Calculated properties

compound  system  theory  remark  result
bare molybdenum(110)  reaction MoO2Br2 → MoO2Br* + Br* at a full inhibitor layer of acetic acid (bound by AcOH → C2H3O* + O* + ½ H2; 3.9 per nm²), less one molecule per cell,, slab cell with a surface area of 1.54 nm²  r2SCAN+rVV10  an unconfirmed saddle  qB(reacting Br, TS) from Bader charge analysis -0.53 e
Cu(111) with 4.6 Br/nm² on the terrace  etch step *CuBr + *Br → CuBr2(g) (the Cu is an adatom, and takes Br from the terrace), A = 0.88 nm² per surface cell  r2SCAN+rVV10  the saddle may be that of another motion  Bader charge of the reacting Br atom in the activated complex -0.44 e